Computed values

layered hexagonal (held flat) AlN with Mg on 16.7% of the cation sites and Hf on 16.7% of the cation sites, clamped to the wurtzite phase's (0001) plane at -3% biaxial strain, one quasi-random Al32Mg8Hf8N48 cell by HSE06 on r²SCAN+rVV10 geometries (remark: not checked against measurements) => highest occupied level with respect to that of the wurtzite film, using the anions for alignment 0.77 eV, CBM relative to the wurtzite film's CBM (anion-aligned) -0.26 eV
reaction ZrHCpCl2* + H* → ZrCpCl2* + H2* on Al-terminated D023-ZrAl3(110) by harmonic transition-state theory on RPBE//rev-vdW-DF2 => log10(k_rev/s⁻¹) at 300 °C, per site at unit coverages 2.1
theta-Al2O3, vacancy–Si defect pair (V_O–Si_Al), charge 0, spin 1/2, on the Al site with 4 O at a mean 1.77 Å and the O site with 3 Al at a mean 1.79 Å, about C1 symmetry, nucleus: Al with 3 O at 1.81 to 1.87 Å and 1 Si at 2.45 Å, 2.99 Å from the atom with the most spin by HSE => aluminum-27 nuclear quadrupole coupling eQV_zz/h -7.34 MHz, electric field gradient asymmetry parameter 0.55, spin density integrated over the atom's Voronoi cell 0.228 electrons, PAW-sphere s spin population of the atom 0.006 electrons, integrated p spin density inside the atomic PAW sphere 0.045 electrons, atomic d spin population ρ_d (PAW sphere) 0.023 electrons
single F atom on a freestanding 1H-WSe2 monolayer with one Se vacancy in the top surface by RPBE-D3(0) on r²SCAN+rVV10 geometries (remark: r2SCAN+rVV10 missed the one such barrier measured; bonds of the sheet break open; the atom probably desorbs more easily than it passes; partly strain, at r2SCAN+rVV10's lattice constant) => penetration barrier from the landing site, approaching from above 4.83 eV, ΔE‡ for passage from below, landing-site reference 2.77 eV
the gas-phase dissociative ionization e⁻ + Ti(NH2)(NMe2) → Ti(NH2) + NMe2⁺ (rearranged) + 2 e⁻ by PBE0-D3(BJ)//ωB97X-D3(BJ) (remark: not checked against measurements; a structure keeps a stray imaginary mode) => thermochemical threshold at 0 K 9.32 eV
Si(110) with a single fluorine atom chemisorbed on each first-layer silicon atom, etch step (*Si)(*SiF)2SiF + H2O(g) → (*Si)(*SiF)2Si(OH) + HF(g) (H2O replacing F), periodic slab with a lateral area of 1.25 nm² by r²SCAN+rVV10 (remark: not checked against measurements) => energy of adsorption before reaction (negative = favourable) -0.43 eV, ΔE_rxn with reactants and products at infinite separation 0.20 eV, energy of the adsorbed products relative to the separated reactants 0.32 eV
single Sn adatom at a close-packed step of Rh(100) by transition-state theory on r²SCAN+rVV10 with PBEsol's prefactor (remark: this method missed its lab check on barriers; the program warned about an electronic state; the slab's magnetism may be an artefact) => per-path rate constant for interlayer hopping down the step at 25 °C 2.2e-07 s⁻¹, per-path rate constant for interlayer hopping down the step at 100 °C 0.0015 s⁻¹, per-path rate constant for interlayer hopping down the step at 250 °C 35 s⁻¹, per-path rate constant for interlayer hopping down the step at 400 °C 9400 s⁻¹
non-crystalline In–Ga–Zn oxide with [In]:[Ga]:[Zn] = 1:2:1, H atom (neighbours Ga at 1.58 Å (which has 4 O), Zn at 1.89 Å (3 O); nearest O at 2.76 and 2.77 Å; H at 2.05 Å) at an O vacancy holding two H (charge 0; as two H on metals; the missing O was bonded to 1 In, 1 Ga and 1 Zn; nearest metals Zn at 1.8 Å, Ga at 2.1 Å, In at 2.6 Å, Ga at 3.1 Å and Ga at 3.2 Å) by r²SCAN (remark: such values missed their lab check, which had only other elements; a learned potential made the glass) => ²H NMR quadrupolar coupling parameter C_Q 0.080 MHz, quadrupolar asymmetry parameter η_Q 0.17